Computed values

Ca6PtZn5 (Cmmm); r²SCAN; volume-specific absorption cross-section σ_abs/V of a small sphere in H₂O (400–700 nm) 37 μm²/μm³; volume-specific absorption cross-section σ_abs/V of a small sphere in H₂O (700–1350 nm) 4.2 μm²/μm³
Pt6NiTa (Fmmm); r²SCAN; abs(m_spin) on Ni (SOC) 0.64 μ_B
BaCuCm2O5 (P4/mbm); r²SCAN; electron density-of-states effective mass 6.4 m_0; effective density of states in the conduction band at 300 K 4.1e+20 per cm³; spacing of the two lowest conduction bands in the spin channel of the CBM 1.71 eV; hole effective mass m_p* 9.6 m_0; hole DOS effective mass 9.8 m_0; effective density of states for holes at T = 300 K 7.7e+20 per cm³
NdCsGeI6 (P312); r²SCAN+rVV10; energy offset between the first and second valence bands 0.50 eV
Zn4Ag3 (I4/mmm); r²SCAN; Ag 4d projected DOS at the Fermi level (states/eV per Ag atom) 0.036; Zn 3d projected DOS at the Fermi level (states/eV per Zn atom) 0.005
Al4Pt3TiY2 (P-4m2); r²SCAN; unscreened plasma energy of the conduction electrons 3.98 eV; minimum principal-axis bare plasma energy ħω_p,min 2.83 eV; ħω of the lowest plasmon 15.38 eV; negative of the ratio of the real to the imaginary part of the permittivity at 633 nm 0.32; opaque-surface solar absorptance α_sol 39 %; T_vis of a 10 nm film 31 %
VTiB2 (Amm2); r²SCAN; nearest-neighbour B–B distance 1.79 Å; shortest V–B bond length 2.27 Å; shortest Ti–B bond length 2.30 Å
MnH10As4O16 (P-1); r²SCAN+U+rVV10; net magnetization 0.00 Bohr magnetons per atom
Zn2TaTi3 (Pmmm); r²SCAN; V_zz(Ta) 13.0 ×10²¹ V/m²; electric field gradient asymmetry η at the tantalum nucleus 0.16; Ta quadrupolar coupling constant C_Q (absolute value) 1000 MHz; highest Ta NQR frequency 214 MHz; V_zz(Zn) 2.77 ×10²¹ V/m²; electric field gradient asymmetry η at the zinc nucleus 0.52
Rb2MgU2S6 (C2/m); r²SCAN+rVV10; on-site magnetic moment m_U 1.92 μ_B
Zn17Pr2 (R-3m); r²SCAN; shear modulus of elasticity 62.3 GPa; elastic modulus (E) 152 GPa; ν 0.22; ρ_calc 7.61 g/cm^3; bulk modulus (K) 90.7 GPa; elastic anisotropy (universal index) 0.03
InSc3Na4S8 (R-3m); r²SCAN; electron density-of-states effective mass 0.50 m_0; effective density of states in the conduction band at 300 K 8.9e+18 per cm³; spacing of the two lowest CBs 0.59 eV; hole effective mass m_p* 0.99 m_0; hole DOS effective mass 2.3 m_0; effective density of states for holes at T = 300 K 8.8e+19 per cm³
Fe4YBaO7 (P21); r²SCAN+U; energy above the ground-state hull 39 meV/atom; ρ_calc 5.16 g/cm^3
Al4Co (Cmmm); r²SCAN; C11 239 GPa; C12 71.3 GPa; C13 56.4 GPa; C22 191 GPa; C23 88.7 GPa; C33 204 GPa
BaYGe4N7 (P63mc); r²SCAN; ratio of bulk to shear moduli (K/G) 1.70; longitudinal speed of sound 6.95 km s⁻¹; transverse elastic wave velocity v_t 3.99 km s⁻¹; average sound speed v_avg 4.43 km s⁻¹; Debye characteristic temperature 553 K; amorphous limit of the lattice thermal conductivity 1.5 W m-1 K-1
TiGaSbO6 (P42nm); r²SCAN; calculated E_gap 2.12 eV